{"formula": "WNb2AlC2", "sg": "P3m1, trigonal", "xc": "PET-OMat-S (machine-learned potential)", "heat of formation [eV atom⁻¹]": -0.34}
{"formula": "TlPN2", "sg": "Fd-3m, cubic", "xc": "HSE", "remark": "doubtful", "heat of formation [eV atom⁻¹]": -0.05}
{"formula": "Cu3AuN", "sg": "Pm-3m, cubic", "xc": "GGA-PBEsol", "heat of formation [eV atom⁻¹]": 0.16}
{"formula": "In3BN4", "sg": "P-43m, cubic", "xc": "vdW-DF3-opt2", "heat of formation [eV atom⁻¹]": -0.07}
{"formula": "Ba4MgZn3Ge4", "sg": "I-42m, tetragonal", "xc": "PET-OMat-S (machine-learned potential)", "heat of formation [eV atom⁻¹]": -0.47}
{"formula": "YAu2Al", "sg": "Fm-3m, cubic", "xc": "PET-OMat-S (machine-learned potential)", "heat of formation [eV atom⁻¹]": -0.72}
{"formula": "Ti2Si3C5", "sg": "Imm2, orthorhombic", "xc": "rVV10+SOC", "remark": "doubtful: it includes the strain energy of another functional's geometry", "heat of formation [eV atom⁻¹]": -0.16}
{"formula": "SrMgC2O6", "sg": "R-3, rhombohedral", "xc": "GGA-PBEsol", "heat of formation [eV atom⁻¹]": -2.24}